r2SCAN+rVV10 run on Mg-doped anatase TiO2 (1 Mg substituting for Ti and 1 interstitial Mg per 16 formula units), lowest-energy configuration found, zero stress, space group Pmm2 (remark: not checked against measurements) finished: largest displacement of Ti from its ideal site = 0.10 Å, largest displacement of O from its ideal site = 0.34 Å